Computed values

## tetragonal Pd₅Ni₃ (space group P4/mmm)
r²SCAN results
density of states within about 0.4 eV of the Fermi level: 1.044 states/eV per atom
spin polarisation near the Fermi level: -70.98 %
largest spin moment on one atom: 1.075 μB

## triclinic Hf₃CN₂ (space group P1̄), neutral vacancy on the Hf sublattice (site 1 of 4), 24-atom supercell
PBEsol results
density of states within about 0.4 eV of the Fermi level: 0.181 states/eV per atom

## orthorhombic Pd₆CuZn₂ (space group Fmmm)
PET-OMAD-S (machine-learned potential) results
bulk modulus: 173 GPa

## hexagonal Zr₅Sb₃Se (space group P6₃/mcm), neutral vacancy on the Zr sublattice (5-fold site), pure-element reservoirs, 36-atom supercell
PET-OMAD-S (machine-learned potential) results
formation energy: 1.4 eV

## monoclinic Ti₃Ni₄Si₄ (space group C2/m), substitutional Mn impurity at the Ti site (6-fold site), sublattice concentration 1/9
r2SCAN+rVV10 results
remark: doubtful: the moment doesn't fit the electron count, so bands are partly filled on this k-mesh
calculated gap between filled and empty levels: 0.000 eV

## Hf5Si4 (space group P41212), Ti substituting for Hf (6-fold site), 1 in 20
r²SCAN results
lattice constant a: 7.018 Å
lattice constant c: 12.80 Å
mean distance from the doped site to its 6 nearest neighbours: 2.606 Å
change in volume per atom: -0.800 %

## monoclinic Cd₄S₃Te (space group Pm)
r2SCAN+D4 results
calculated widest gap near the Fermi level: 0.828 eV
calculated gap between filled and empty levels: 0.828 eV

## (110)-oriented cubic NbNiCuAl surface (space group F4̄3m), 8.5 Å thick
r2SCAN+rVV10 results
surface energy: 2.2 J/m2

## (100)-oriented orthorhombic MgZnO₂ surface (space group Pna2₁), 8.5 Å thick
PBEsol+D3 results
remark: doubtful: it includes the strain energy of another functional's geometry
surface energy: 1.6 J/m2

## tetragonal Ir₅Sn₇ (space group I4mm)
PBEsol results
density of states within about 0.4 eV of the Fermi level: 0.391 states/eV per atom

## YbRh2Si2 (space group I4/mmm), neutral Si-on-Rh antisite, 25-atom cell
OFR2 results
density of states within about 0.4 eV of the Fermi level: 0.405 states/eV per atom

## Ag2MnSiS4 (space group I-42m)
PBEsol results
transverse speed of sound in a polycrystal: 2.021 km/s
elastic Debye temperature: 248.3 K